First-principles data

clean ruthenium (0001) surface, reaction Ru(dmbd)(CO)3 → C9H9O3Ru* + H* (by C-H scission; Ru(dmbd)(CO)3 = tricarbonyl(2,3-dimethylbutadiene)ruthenium), 1.01 nm² supercell
functional: RPBE//r²SCAN+rVV10
remark: not checked against measurements; other bonds change too
ΔEr for forming the adsorbed products from the non-interacting reactants, with the surface annealed: -1.10 eV